- Si(100)-(2×1) slab with one OH at the same end of every dimer in a row and one H at the opposite end, N atom (bonded to 2 C and Ta; N-C 1.45 Å, N-Ta 2.06 Å; one of 4 alike) of intact adsorbed Ta(NMe2)5, 0.85 nm⁻² coverage: HSE06 ΔSCF on r²SCAN+rVV10 geometries (remark: not checked against measurements; the surface is metastable, as it has a lower form) core-level N 1s binding-energy shift relative to N bonded to 2 C and Ta in gaseous Ta(NMe2)5, a mean over 5 such atoms -0.94 eV